formula, symmetry, system, functional, remark, result
individual Zr adatom on the bare Ta-terminated (0001) face of θ-phase TaN, -, -, transition-state theory on r2SCAN+rVV10 with rev-vdW-DF2's prefactor, this method missed its lab check on barriers; the program warned about an electronic state; the slab's magnetism may be an artefact, k_hop per path along the easiest direction (T = 25 °C) 3.4e+08 s⁻¹; k_hop per path along the easiest direction (T = 100 °C) 2e+09 s⁻¹; k_hop per path along the easiest direction (T = 250 °C) 1.4e+10 s⁻¹; k_hop per path along the easiest direction (T = 400 °C) 4.3e+10 s⁻¹
amorphous SiO2 surface with 1.4 free OH/nm², -, "etch step (*O)2SiF2 + HCl(g) → (*O)SiClF2 + *OH (HCl breaking the Si-O back bond; once the site has reacted with 1 HF), at the silicon atom that originally has 1.58 and 1.58 Å Si-F bonds and 1.59 and 1.61 Å Si-O bonds, losing the 1.59 Å bond, 1.45 nm² per cell", HSE06-D3(BJ)//r2SCAN+rVV10, "not checked against measurements; one patch of a glass that a learned potential made; one site of one small amorphous model; the surface is metastable, as it has a lower form", reactant adsorption energy (negative if bound) -0.38 eV; product energy minus the sum of the isolated reactant energies 0.20 eV; reaction energy ΔE at the best site identified (product minus isolated reactants) -0.39 eV
c-BN, -, "Cu on B's site, charge -2", HSE06 (partly with r2SCAN force constants) + T-matrix, "not checked against measurements; the defect's scattering is probably a little low; a charged defect's resonance can depend on the cell's size; from a small supercell, whose images affect the defect strongly", "first (lowest) phonon-scattering resonance frequency, from phase shifts, whether sharp or broad 6.5 THz"
adsorbate-free β-Si3N4(0001), -, "C atom (in C10H29N5Ta; bonded to 3 H and N; C-N 1.46 Å; one of 7 alike) of reacted Ta(NMe2)5 (split into C8H23N4Ta (on N and Si), H (on N) and C2H6N (on Si)), adsorbed at a surface density of 0.67 × 10¹⁴ per cm²", HSE06 ΔSCF on r2SCAN+rVV10 geometries, "its lab check passed, but had no case like this; the surface is metastable, as it has a lower form; other products may be lower", "C 1s binding energy (referenced to the vacuum level of the adsorbate-free surface, calibrated to one measured line) 291.55 eV"
amorphous In-Ga oxide (In:Ga = 2:1), -, "O atom (bonded to 2 In and 1 Ga; 4.00 Å from the defect) at interstitial H (charge -1; as H on metal; nearest metals In at 1.8 Å, In at 2.0 Å, Ga at 2.7 Å, In at 3.5 Å and In at 3.6 Å)", DFT (r2SCAN), "not checked against measurements; a learned potential made the glass; usually not the lowest form at this charge; includes a lasting rearrangement of the glass; without the cell's charged background, about 0.2 eV higher per unit of positive charge; with the core hole its sign may differ", "initial-state contribution to the O 1s binding energy shift from the average over O atoms in the defect-free film -0.27 eV; initial-state contribution to the O 1s binding energy shift, referenced to the same atom with no defect present -0.29 eV"
N on O's site near the interface of amorphous HfO2 on amorphous InGa3Zn2O8, -, "2.3 Å into the amorphous InGa3Zn2O8 from interface 1, at a site bonded to 2 Ga + 1 In", DFT (r2SCAN), one site in one model; a metastable level in HSE06; the glass itself may hold the carrier; includes a wider rearrangement of the stack; not converged with the cell's size; the same calculation in HSE06 missed its lab check, (+3/+2) charge transition level above the VBM of amorphous InGa3Zn2O8 1.41 eV; (+2/+1) charge transition level above the VBM of amorphous InGa3Zn2O8 1.15 eV
the gas-phase oxidative addition NbHCp2 + CH3OH → NbH2(CH3O)Cp2, -, -, PW6B95-D3(BJ) on a saddle from the learned potential OrbMol-v2, not checked against measurements; DFT didn't confirm this saddle, "transition-state electronic energy relative to the separated reactants, triplet path 204.9 kJ mol⁻¹"
clean RuO2(110), -, "ordered monolayer of the amine C12H27N (R-NH2 → RNH2*, R = dodecyl), areal density 5.1 nm⁻², 2-molecule supercell", r2SCAN+rVV10 on rev-vdW-DF2 geometries, "not checked against measurements; r2SCAN+rVV10's magnetism here may be an artefact; not every molecule is bonded to the surface; without spin, though the layer may be magnetic", reaction energy per molecule relative to the uncoated surface and gas-phase molecules (negative = favorable) -2.32 eV
diffusion of the pair of substitutional S and a vacancy on Al sites in bulk Al3Sc, -, -, r2SCAN+rVV10, the same calculation in r2SCAN missed its lab check, diffusion barrier 1.41 eV
reaction Rh(EtCp)(chd)* → Rh(cyclo[C(CHCH3)CHCHCHCH])(chd)* + H* on Rh(111) precovered with 7.6 O per nm², -, "1.57 nm² cell, chd: 1,3-cyclohexadiene", harmonic transition-state theory on RPBE//rev-vdW-DF2, "the layer rearranges into a lower form than its reference; includes a transfer of charge that depends on the cell, and is probably overstated; the layer has a lower arrangement that the search missed; the barrier may be too high, as the path starts above the reactants' lowest state; counts from the reactant's rearranged layer; the top may be too high, as its layer is in a higher form than the reactant's; the search may have missed a lower arrangement of the layer; may be too fast, as any rise to the separated fragments isn't counted", log10 of the forward rate constant in s⁻¹ at 200 °C -8.5; log10 of the forward rate constant in s⁻¹ at 300 °C -4.9; log10 of the forward rate constant in s⁻¹ at 400 °C -2.4
amorphous HfO2 on amorphous In3GaZn2O8, -, In atom (bonded to 5 O at 2.05 to 2.32 Å; 2.2 Å from the defect's centre; 3.8 Å into the amorphous In3GaZn2O8 from the interface) at an O vacancy with added 2 H (charge +4; 2.1 Å into the amorphous In3GaZn2O8 from the interface) in a stack, r2SCAN ΔSCF on HSE06 geometries, atoms' shifts narrowly missed their lab check; one small model of the interface; includes a wider rearrangement of the stack; the passivant doesn't stay bonded at the defect, In 3d chemical shift relative to the same atom in the absence of the defect 1.28 eV
diffusion of the interstitial O along the (114)[1-10] symmetric tilt grain boundary in C11b MoSi2, -, -, DFT-PBEsol, not checked against measurements, "migration barrier along [1-10] 1.59 eV; migration barrier along [22-1] 1.84 eV; minimum migration barrier over directions, relative to the bulk value 0.72 eV; migration barrier in the easiest direction minus the bulk's, plus the segregation energy -1.76 eV"
amorphous indium gallium zinc oxide with an atomic ratio of In:Ga:Zn = 3:2:1, -, "O atom (bonded to 2 In and 1 Ga; to 2 In and 2 Ga without the defect; 2.90 Å from the defect) at interstitial H (charge -1; as a hydroxyl; nearest metals Zn at 2.2 Å, Zn at 2.4 Å, Zn at 2.5 Å, In at 3.0 Å and In at 3.1 Å)", LAK on r2SCAN geometries, "such values missed their lab check; a learned potential made the glass; the structure isn't a minimum in HSE06; it may ionize in a larger cell; metals trap two of the electrons, and in HSE06 such forms are almost never as stable as charge +1", C_Q (e²qQ/h) of ¹⁷O 4.20 MHz
wurtzite AlN, P63mc, "Be on Al's site next to Ca on Al's site, charge -1, spin 1/2, about C1 symmetry", r2SCAN on HSE06 geometries, -, spin population summed over all Al atoms 0.01 electrons; spin population summed over all Be atoms -0.01 electrons; spin population summed over all Ca atoms 0.05 electrons; spin population summed over all N atoms 0.95 electrons
extra Ni atom in PSG with P:Si = 1:8, -, "q = 0, average of the lowest-energy sites of the cells", r2SCAN+rVV10 on r2SCAN geometries, not checked against measurements; the glass is a bond-switching model, solution energy relative to bulk Ni 2.29 eV; solution energy (atomic Ni reference) -2.56 eV
amorphous indium gallium zinc oxide with an atomic ratio of In:Ga:Zn = 1:4:1, -, "Zn atom (bonded to 5 O; 3.35 Å from the defect) at interstitial H (charge -1; as H on metal; nearest metals Ga at 1.6 Å, Ga at 1.6 Å, Ga at 2.5 Å, Ga at 3.1 Å and Ga at 3.3 Å)", DFT (r2SCAN), "such values missed their lab check; a learned potential made the glass; usually not the lowest form at this charge; includes a lasting rearrangement of the glass; the sign means little, as η is near 1", C_Q (e²qQ/h) of ⁶⁷Zn -14.1 MHz; EFG asymmetry parameter η 0.93